MS1 predicts that Co4Mn3 (I4mm) (remark: doubtful: it includes the strain energy of another functional's geometry) has a formation energy of -0.11 eV/atom. SOGGA gives NbTiTe (P4/nmm) (remark: doubtful: it includes the strain energy of another functional's geometry) a formation energy of -0.48 eV/atom. PBEsol gives Al3Co4Ge (Pmmm) a formation energy of -0.52 eV/atom. PBEsol predicts that HgSrKSb (P-43m) has a formation energy of -0.65 eV/atom. rev-vdW-DF2 gives C10H6Br2AuI4N2 (P-1) (remark: doubtful: it includes the strain energy of another functional's geometry) a formation energy of 0.02 eV/atom. r2SCAN gives As2O2Se (I4/mmm) (remark: doubtful) a formation energy of -0.45 eV/atom. r2SCAN gives AlPt4 (I4/m) a formation energy of -0.49 eV/atom. AM05 predicts that ZnSr2O3 (P-3m1) (remark: doubtful: it includes the strain energy of another functional's geometry) has a formation energy of -2.11 eV/atom. r2SCAN gives B5PN2Sb2 (I-4m2) a formation energy of 0.37 eV/atom. r2SCAN predicts that Ag2InGaSeTe3 (P1) (P1 order with 50% unlike pairs) has a formation energy of -0.36 eV/atom. LDA predicts that AsOF (P2_1) (P21 before optimization) (remark: doubtful: it includes the strain energy of another functional's geometry) has a formation energy of -1.76 eV/atom. PBEsol gives Au3Ti2 (Cmcm) a formation energy of -0.46 eV/atom. MS1 predicts that CrHf8 (I4/mmm) (remark: doubtful: it includes the strain energy of another functional's geometry) has a formation energy of 0.18 eV/atom. PBEsol predicts that SnPb2STe2 (P-3m1) has a formation energy of -0.39 eV/atom. LDA predicts that Bi2Sc2Tl2S (I4/mmm) (remark: doubtful: it includes the strain energy of another functional's geometry) has a formation energy of -0.72 eV/atom. vdW-DF-cx gives LaNb2Si2C (P4/mmm) (remark: doubtful: it includes the strain energy of another functional's geometry) a formation energy of -0.65 eV/atom. r2SCAN predicts that Fe2WCSn (P4/mmm) has a formation energy of 0.24 eV/atom. r2SCAN gives Mo2Nb3HfGe4 (Amm2) a formation energy of -0.42 eV/atom. HSE06 predicts that Sn4ZnFe2 (R-3m) (remark: not the ground state; doubtful: it includes the strain energy of another functional's geometry) has a formation energy of 0.17 eV/atom. LDA predicts that Cu2PtNiAl4 (Imma) (remark: doubtful: it includes the strain energy of another functional's geometry) has a formation energy of -0.57 eV/atom. When AgGaSe2 (I-42d) is measured, the formation enthalpy is -239.4 kJ/mol (298 K, EMF). SevenNet-0 (machine-learned potential) predicts that AgGaSe2 (P42/m) has a formation energy of -0.40 eV/atom. vdW-DF2 gives SrCrF6 (R-3m) a formation energy of -3.35 eV/atom. HSE06 gives Hf5C4P (Immm) a formation energy of -1.04 eV/atom. PET-OMat-S (machine-learned potential) predicts that NiBa2Si3 (P-62m) has a formation energy of -0.46 eV/atom. r2SCAN gives Pb4Al6O12Te (I-43m) a formation energy of -2.55 eV/atom. RPA@r2SCAN gives Cu3In2Sb (P4/mmm) a formation energy of 0.16 eV/atom. r2SCAN predicts that NiRuVSi3 (Pmm2) has a formation energy of -0.39 eV/atom. PBEsol gives Zn6BeS7 (R3m) a formation energy of -0.83 eV/atom. r2SCAN+rVV10 gives La2Co2Sn (R-3m) a formation energy of -0.05 eV/atom. SevenNet-l3i5 (machine-learned potential) gives SnAl2PbO6 (Amm2) a formation energy of -2.04 eV/atom. HSE06+D3(BJ) predicts that Sn2NbS6 (C2/m) has a formation energy of -0.75 eV/atom. PET-OMat-S (machine-learned potential) predicts that Ni2ZrSb (P6_3/mmc) has a formation energy of -0.57 eV/atom.